| Compound | System | Functional | Remark | Result |
|---|---|---|---|---|
| interstitial H near the interface of pseudomorphic Si0.5Ge0.5 on Si(001) | 7.4 Å into the Si0.5Ge0.5 from interface 1, bonded to 1 Ge + 1 Si at charge +1, bonded to 1 Si at charge -1, Fermi level at the VBM of Si0.5Ge0.5, against H2 molecules | HSE06 | one site in one model; not checked against measurements | defect formation energy in charge state +1 1.33 eV; defect formation energy in charge state 0 1.86 eV; defect formation energy in charge state -1 1.79 eV |
| SiClI2 adsorbed on the Si-terminated (112) surface of tetragonal WSi2 | - | optB88-vdW//rev-vdW-DF2 | the same calculation in rev-vdW-DF2 missed its lab check | formation energy referenced to gas-phase HCl, SiH4, HI and H2 -3.72 eV |
| Al(CH3)3Br adsorbed on the Al/Sc termination of Al3Sc(111) | - | optB88-vdW//rev-vdW-DF2 | the same calculation in rev-vdW-DF2 missed its lab check; an adsorbate has partly split | ΔEf [Al(s), HBr(g), CH4(g), H2(g) reference] -0.86 eV |
| Ru(0001)-adsorbed SiHN(C(CH3)(NCH3))(CH3) | - | rev-vdW-DF2 | this method missed its lab check | formation energy referenced to gas-phase CH4, NH3, SiH4 and H2 1.01 eV |
| CH3C(CH2)N adsorbed on the Al-terminated Al3Ta(110) surface | - | r2SCAN+rVV10//rev-vdW-DF2 | the same calculation in rev-vdW-DF2 missed its lab check | formation energy w.r.t. CH4(g) + NH3(g) + H2(g) 2.65 eV |
| SiF2I adsorbate on IrSi(011) with Si termination, indexed with axes b < a < c | - | r2SCAN+rVV10//rev-vdW-DF2 | the same calculation in rev-vdW-DF2 missed its lab check; some starts fell apart, so it may be short-lived | formation energy referenced to gas-phase HF, SiH4, HI and H2 -5.23 eV |
| SiHCH3 adsorbed on Si-terminated MnP-type RhSi(011) (axes b < a < c) | - | optB88-vdW//rev-vdW-DF2 | the same calculation in rev-vdW-DF2 missed its lab check | formation energy w.r.t. CH4(g) + SiH4(g) + H2(g) -0.76 eV |
| CH3NCH adsorbed on Si-terminated CoSi2(111) precovered with 13.5 Si per nm² | 1.12 nm² cell | r2SCAN+rVV10//rev-vdW-DF2 | the same calculation in rev-vdW-DF2 missed its lab check on clean surfaces; the surface itself rearranges | formation energy w.r.t. CH4(g) + NH3(g) + H2(g) 2.00 eV; adsorption energy relative to that on the clean surface (positive = destabilized) -0.04 eV |
| incorporated water (one molecule, as H2O or two hydroxyls) in amorphous In-Ga-Zn-O with [In]:[Ga]:[Zn] = 3:1:1 | at a site beside a void where it rests at charge 0 as two hydroxyls, with O bonded to In at 2.15 Å, In at 2.18 Å, Zn at 2.24 Å, and O bonded to In at 2.12 Å, In at 2.29 Å, Fermi level at the conduction band minimum, against water vapour | r2SCAN | a learned potential made the glass; not checked against measurements, and a related check on crystals missed; without dispersion; one site in one model | formation energy in charge state 0 -1.37 eV |
| Cl on O's site in amorphous InGaZnO4 (cooled at 270 K/ps) | at an O site originally bonded to Ga at 1.90 Å, Ga at 2.04 Å, In at 2.12 Å, In at 2.30 Å, Fermi level at the conduction band minimum, against ½Cl2 and ½O2 | HSE06 | a learned potential made the glass; not checked against measurements; one site in one model; includes a lasting rearrangement of the glass | formation energy in charge state +1 2.28 eV |
| CH3C(CH2)(CH3)NH2 on Ni(111) | - | RPBE//rev-vdW-DF2 | the same calculation in rev-vdW-DF2 missed its lab check | formation energy w.r.t. CH4(g) + NH3(g) + H2(g) 4.08 eV |
| MoHOCl2 on Mo(110) | - | optB88-vdW//rev-vdW-DF2 | the same calculation in rev-vdW-DF2 missed its lab check; a pose with a barely broken bond is lower; some starts fell apart, so it may be short-lived | ΔEf [Mo(s), HCl(g), H2O(g), H2(g) reference] -4.77 eV |
| near-interfacial O_i defect in a SiO2/Si3N4 stack | 1.9 Å into the amorphous SiO2 from interface 1, bonded to 2 Si at charge +2, bonded to 2 Si at charge -2, Fermi level at the VBM of amorphous Si3N4, against O2 molecules | r2SCAN | one site in one model; not checked against measurements | defect formation energy in charge state -1 1.74 eV |
| Cl on O's site in amorphous In-Ga-Zn oxide (In:Ga:Zn = 1:3:6) | at an O site originally bonded to Ga at 1.83 Å, Zn at 2.04 Å, In at 2.13 Å, Fermi level at the conduction band minimum, against ½Cl2 and ½O2 | HISS | a learned potential made the glass; not checked against measurements; one site in one model | formation energy in charge state +1 1.64 eV; formation energy in charge state -1 2.39 eV |
| Si-terminated hexagonal MoSi2(10-11) with adsorbed SiHOH | - | rev-vdW-DF2 | this method missed its lab check | formation energy w.r.t. H2O(g) + SiH4(g) + H2(g) -1.82 eV |
| substitutional chlorine impurity (Cl_O) in an amorphous oxide of In and Zn in the atomic ratio 1:1 | at an O site originally bonded to Zn at 1.96 Å, In at 2.09 Å, In at 2.14 Å, Zn at 2.22 Å, Fermi level at the conduction band minimum, against ½Cl2 and ½O2 | HSE06 | a learned potential made the glass; not checked against measurements; one site in one model | formation energy in charge state +1 0.91 eV |
| CH3C(CH3)NCHC adsorbed on Si-terminated NiSi2(111) | - | r2SCAN+rVV10//rev-vdW-DF2 | the same calculation in rev-vdW-DF2 missed its lab check | formation energy w.r.t. CH4(g) + NH3(g) + H2(g) 6.46 eV |
| O vacancy holding two H in amorphous In-Ga-Zn oxide (In:Ga:Zn = 1:1:2) | site mean, EF set to the CBM, μ values = ½E(O2) and ½E(H2) | HISS | a learned potential made the glass; not checked against measurements | formation energy in charge state +2 3.74 eV; formation energy in charge state 0 3.68 eV |
| interstitial H near the interface of nitrided SiO2 on the polar faces of 4H-SiC | 3.5 Å into the amorphous SiO2 from interface 1, the Si face, (0001), of 4H-SiC against nitrided SiO2, bonded to 1 O at charge +1, bonded to 1 Si at charge -1, Fermi level at the VBM of 4H-SiC, against H2 molecules | r2SCAN | one site in one model; not checked against measurements | defect formation energy in charge state 0 2.26 eV; defect formation energy in charge state -1 3.43 eV |
| substitutional N at the O site in a-InGaZnO with In:Ga:Zn = 2:2:1 | threefold O site in the pristine host with Ga at 1.86 Å and In at 2.09 and 2.23 Å, EF = EC, ½N2 and ½O2 as references | HSE06 | a learned potential made the glass; not checked against measurements, and a related check on crystals missed; a single hole may be bound too weakly; one site in one model | formation energy in charge state 0 4.49 eV |
| Ti(HI)(NH) adsorbed on the N/Ti termination of TiN(100) | - | rev-vdW-DF2 | this method missed its lab check | ΔEf [Ti(s), HI(g), NH3(g), H2(g) reference] -0.20 eV |
| CCHCC on Rh(211) | - | rev-vdW-DF2 | this method missed its lab check | E_f (vs. CH4(g), H2(g)) 4.82 eV |
| Ta(N(CH3)2)3 adsorbed on the Si-terminated TaSi2(10-12) surface | - | RPBE//rev-vdW-DF2 | the same calculation in rev-vdW-DF2 missed its lab check | ΔEf [Ta(s), CH4(g), NH3(g), H2(g) reference] 5.60 eV |
| C2H5(ads) on (Al,Ni)-terminated NiAl(110) with CN(ads) already present at 4.3 nm⁻² | 0.94 nm² surface supercell | rev-vdW-DF2 | this method missed its lab check on clean surfaces; the search may have missed a lower arrangement of the layer | E_f (vs. CH4(g), H2(g)) 1.38 eV; adsorption energy relative to that on the clean surface (positive = destabilized) -0.12 eV |